Calculated properties

compound & symmetry & case & measured & method & remark & result \\
\hline
monoclinic CaMgO$_{4}$ & P2$_{1}$/c & (001) surface plane, t$_{film}$ = 10.3 Å & - & MACE-MPA-0 (machine-learned potential) & - & surface energy 0.63 J/m2 \\
tetragonal Mg$_{2}$Ag & I4/mmm & (001) surface plane, t$_{film}$ = 15.1 Å & - & WC & doubtful: the k-mesh, or the interpolation on it, may be too coarse & density of states within about 0.2 eV of the Fermi level 0.263 states/eV per atom \\
hcp Ru & P63/mmc & - & - & PW91 & - & density of states within about 0.2 eV of the Fermi level 0.805 states/eV per atom \\
monoclinic MgZnCl$_{4}$ & C2/m & - & - & LDA & doubtful: it includes the strain energy of another functional's geometry & formation energy -1.68 eV/atom \\
CaMgNi4 & F-43m & - & - & rSCAN & - & density of states within about 0.4 eV of the Fermi level 0.861 states/eV per atom \\
tungstenite (WS$_{2}$) & P6$_{3}$/mmc & Cl$_\text{S}$, biaxial ε$_{∥}$ = +2% on (0001), doping level 1/16 & - & PBE+D3(BJ) & - & lattice constant a 3.217 Å; lattice constant c 12.06 Å; mean distance from the doped site to its 3 nearest neighbours 2.536 Å; change in volume per atom 0.070 % \\
MoO3-II & P21/m & sheet, 2 layers & MoO3 (Pnma): electron affinity 6.4 eV & vdW-DF-C09 & - & electron affinity 6.38 eV \\
monoclinic Mo$_{2}$CoS$_{4}$ & C2/m & (100) surface plane, t$_{film}$ = 5.6 Å & - & PBE & - & density of states within about 0.2 eV of the Fermi level 0.983 states/eV per atom \\
monoclinic Y$_{2}$TaNbO$_{8}$ & P2 & - & - & PBE & - & mean electron effective mass 2.89 m_e \\
GeSSe & Cc & - & - & PBE & doubtful: it includes the strain energy of another functional's geometry & formation energy -0.27 eV/atom \\
HfSiC2 & R3m & As substituting for C (next to 1 Hf and 3 Si), 1 in 14 & - & r²SCAN+rVV10 & doubtful & net spin moment of the cell 0.987 μB \\
orthorhombic GeSiO$_{4}$ & C222$_{1}$ & (110) surface plane, t$_{film}$ = 15.0 Å & - & HSE06@PBE & - & calculated band gap 6.13 eV \\